{"compound": "TiIn", "space_group": "No. 51", "method": "DFT-r2SCAN", "energy of formation [eV per atom]": -0.2}